First-principles data

YScPd4Sn2 (R-3m) | HSE06 | electronic DOS in a window of about ±0.2 eV centered on the Fermi energy: 0.367 states/eV per atom
BaSc2S3 (P-3m1) | r2SCAN+SOC | volume: 21.5 Å^3/atom
ErAu4(110) surface (I4/m), 4.7 Å film | BEEF-vdW (remark: doubtful: it includes the strain energy of another functional's geometry) | surface energy: 0.60 J/m^2
CuCdAlTe3(010) surface (Cm), 8.7 Å film | r2SCAN+D3(BJ)-ATM | computed Eg: 1.51 eV
MnNi2Zn (I4/mmm) | PET-OMat-S (machine-learned potential) | C44: 114.5 GPa | Hill-averaged Poisson ratio: 0.315 | isotropic aggregate VP: 5.218 km s⁻¹ | transverse sound velocity vt of the polycrystalline aggregate: 2.712 km s⁻¹ | Debye temperature ΘD from the average sound velocity: 395.2 K
Pb3Sn2Se2Te3 (C2/m), (100) surface, 12.7 Å film | PBEsol | surface energy: 0.44 J/m^2
Zn4STe3 (Amm2), neutral Te-on-Zn antisite (next to 1 S and 3 Te), 32-atom cell, from the pure elements | MS1 (remark: doubtful: it includes the strain energy of another functional's geometry) | formation energy E_f: 2.55 eV
Ag2CuInSe4 (I-42m), (100) surface, 3.6 Å film | PBEsol | surface energy: 0.24 J/m^2
CrZnSF5 (P1), neutral F vacancy (site 8 of 10), 32-atom cell | HSE06 (remark: doubtful: a label or description may not fit the structure that was computed) | mean radial displacement of the defect's first coordination shell (positive outward): 0.021 angstrom
ordered Sr0.5Ca0.5F(10-10) surface (R-3m), 11.8 Å film | LDA | electronic DOS in a window of about ±0.2 eV centered on the Fermi energy: 0.295 states/eV per atom
Mg2ZnSi (Amm2), (010) surface, 7.8 Å film | WC (remark: doubtful: it includes the strain energy of another functional's geometry) | surface energy: 1.07 J/m^2
alpha-LiAlSi2O6(001) surface, 9.8 Å film | r2SCAN+D3(BJ) | VBM depth below vacuum: 6.56 eV
L12 Ni3Ge (Pm-3m), Nb atom occupying a Ni lattice site, 1 in 24 | r2SCAN | substitution energy E_sub: 0.84 eV
YScInN3(100) surface (P4/nmm), 6.6 Å film | r2SCAN | surface energy: 2.04 J/m^2
Hf6RuIn2 (P-62m) | HSE06 | electronic DOS in a window of about ±0.4 eV centered on the Fermi energy: 0.748 states/eV per atom
Co2HfCSi (Cmcm), neutral C vacancy, 30-atom cell, from the pure elements | SOGGA (remark: doubtful: it includes the strain energy of another functional's geometry) | formation energy E_f: 0.69 eV